DFT results

formula & system & theory & remark & result \\
\hline
LaAlO$_{3}$ in non-crystalline form & reaction Al-O + HCl → Al-Cl + H-O of one molecule with one Al-O bond, single site picked for low TS energy, d(Al–O) = 1.74 Å, attacked Al coordination 4 O, leaving O coordination 2 Al + 1 La, angles to the bond at that O = 114°, 139° & r2SCAN on r2SCAN+rVV10 geometries & the same calculation in r2SCAN+rVV10 missed its lab check on reaction energies; a learned potential made the glass; other bonds change too; the search is unsure in glasses with a metal; the molecule falls apart with no barrier; the attacked bond doesn't fully break & reaction energy (from the free gas and the empty glass, negative if favourable) -0.44 eV \\
reaction RuCp2* → Ru(cyclo[CCHCHCHCH])(Cp)* + H* on Al/Ru-terminated RuAl(110) & - & RPBE//rev-vdW-DF2 & this method puts whole depositions too far uphill; an adsorbate's ring lies on the surface, and has nearly left its metal & reaction energy (each species adsorbed separately) -1.08 eV \\